DFT results

We ran RPBE//rev-vdW-DF2 on CH3OH(ads) → CH2OH(ads) + H(ads) on Ru(0001) at a F precoverage of 11.8 nm⁻² (1.02 nm² cell) (remark: the layer rearranges into a higher form than its reference, and a lower one may exist; the barrier may be too high, as the path starts above the reactants' lowest state) and found that its reverse activation barrier from the separately adsorbed products is 0.12 eV.